Simulation summary

1. isolated Bi(ads) at step B (triangular microfacet) of Hf(0001): r2SCAN+rVV10 (remark: this method missed its lab check on barriers; the slab's magnetism may be an artefact) terrace migration energy for hopping, upper terrace 0.112 eV, barrier to adatom hopping along the ascending step edge, on the lower terrace side 0.386 eV, step-descent barrier by hopping, from the upper step edge 0.664 eV, step-edge (Ehrlich–Schwoebel) barrier for interlayer hopping, descent saddle minus terrace saddle 0.630 eV, interlayer diffusion barrier by the exchange (push-out) mechanism, from the upper step edge 0.204 eV, EES (exchange), descent saddle relative to terrace saddle 0.170 eV